Calculated properties

| crystal | space group | measured | theory | result |
|---|---|---|---|---|
| RbTe | P63/mmc | - | r²SCAN+rVV10 | average volume per atom 45.3 Å³ per atom |
| Na2Au3Sn5 | Cmc21 | - | phonons alone in r²SCAN, at 300 K | electron MFP at 300 K from r²SCAN 7.5 nm |
| BaSnS2 | P21/c, monoclinic | band gap = 2.4 eV (monoclinic) | G0W0 from r²SCAN | electron energy at the onset of rapid impact ionization from G0W0 5.85 eV; calculated G0W0 band gap used for the impact ionization rates 2.80 eV; onset of fast hole impact ionization (II) in one-shot GW 5.3 eV; hot-electron lifetime 15 eV above the conduction band edge (G0W0) 0.51 fs |
| UMg3Ir4 | P4/mmm, tetragonal | - | DFT (r2SCAN) | average volume per atom 16.1 Å³ per atom |